Simulation summary

monoclinic ordered Ba$_{0.2}$Ca$_{0.8}$Te$_{0.6}$Se$_{0.4}$ (#8) by r²SCAN+SOC (remark: doubtful: it includes the strain energy of another functional's geometry) -> E$_{mix}$ (ref. BaCa$_4$Te$_5$ and BaCa$_4$Se$_5$, both C2/m) 17.86 meV/atom